When MnHf(SO$_{4}$)$_{3}$ (space group R3c) is calculated with r2SCAN+U, the logarithmic volume derivative of the magnetic moment is -0.01 and the bulk modulus is 61.4 GPa. When Zr$_{2}$Mn$_{3}$Ni (space group R-3m) is calculated with DFT-r2SCAN, the logarithmic volume derivative of the magnetic moment is 0.96 and the bulk modulus is 109 GPa. When Sc$_{4}$Co$_{2}$In$_{5}$ (space group P2/m) is calculated with DFT-r2SCAN, the logarithmic volume derivative of the magnetic moment is 1.09 and the bulk modulus is 75.8 GPa. When CrRh (space group Pmma) is calculated with DFT-r2SCAN, the logarithmic volume derivative of the magnetic moment is 1.47 and the bulk modulus is 177 GPa. When EuFe$_{2}$P$_{2}$ (space group I4/mmm) is calculated with DFT-r2SCAN, the logarithmic volume derivative of the magnetic moment is 0.65 and the bulk modulus is 62.0 GPa. We ran DFT-r2SCAN on MgTiZn$_{4}$ (space group Pmmm) and found that its logarithmic volume derivative of the magnetic moment is 1.62 and its bulk modulus is 86.8 GPa. When HfZr$_{3}$Fe$_{8}$ (space group R3m) is calculated with DFT-r2SCAN, the logarithmic volume derivative of the magnetic moment is 1.12 and the bulk modulus is 138 GPa. When MnNiZn (space group Imm2) is calculated with DFT-r2SCAN, the logarithmic volume derivative of the magnetic moment is 0.49 and the bulk modulus is 130 GPa.